Calculated properties

polar orthorhombic (Pca21) Hf0.5Zr0.5O2 with La on 6.25% of the cation sites and W on 3.12% of the cation sites, stress-free, one quasi-random Zr15Hf14La2WO64 cell, uniform polarization reversal through the tetragonal structure by DFT-r2SCAN (remark: the same calculation in r2SCAN+rVV10 missed its lab check; real films switch at far lower fields) → intrinsic coercive field from max. dE/dP along the path, forward switching 9.8 MV/cm, backward intrinsic coercive field (maximum-slope estimate from the switching path) 11.2 MV/cm
polar Pca2₁ Hf0.25Zr0.75O2 containing Sc on 6.25% of cation sites together with compensating O-site vacancies on 1.56% of O sites, zero stress, single Zr23Hf7Sc2O63 SQS, homogeneous polarization switching via Pbcm, O ions crossing the cation planes by r2SCAN+rVV10 (remark: this method missed its lab check; real films switch at far lower fields) → intrinsic coercive field from max. dE/dP along the path, forward switching 15.9 MV/cm, backward intrinsic coercive field (maximum-slope estimate from the switching path) 15.5 MV/cm
polar orthorhombic (Pca21) ZrO2 with uncompensated vacancies on 3.12% of the O sites, (001) film at 0% biaxial strain, Zr32O62 cell, uniform polarization reversal with oxygen crossing the cation planes, through Pbcm by DFT-PBEsol (remark: the same calculation in r2SCAN+rVV10 missed its lab check; real films switch at far lower fields) → intrinsic coercive field from max. dE/dP along the path, forward switching 13.0 MV/cm, backward intrinsic coercive field (maximum-slope estimate from the switching path) 13.1 MV/cm
Al/H co-substituted polar orthorhombic HfO2, Al at 6.25% of the cation sublattice and H at 3.12% of the anion sublattice, zero stress, single Hf30Al2O62H2 SQS, homogeneous polarization switching via the tetragonal phase by DFT-r2SCAN (remark: the same calculation in r2SCAN+rVV10 missed its lab check; the tetragonal structure is distorted; real films switch at far lower fields) → intrinsic coercive field from max. dE/dP along the path, forward switching 16.8 MV/cm, backward intrinsic coercive field (maximum-slope estimate from the switching path) 9.8 MV/cm